AlN: AlN with 2 B and 1 Si added, and 2 Al removed, in charge state +2, structure 24f4db by PBEsol -> energy from the start -2.50 eV
Si: the Si(001) surface with 1 B, 1 P, 1 Si and 1 H added, structure b29579 by PBEsol -> energy from the start 0.10 eV
MoSe2: monolayer MoSe2 with 3 H added and 2 Se removed, structure 81dd48 by PBEsol -> energy from the start -0.18 eV
InP: InP with 2 C and 2 O added, and 1 In and 1 P removed, in charge state −2, structure c88443 by r2SCAN -> energy from the start -0.54 eV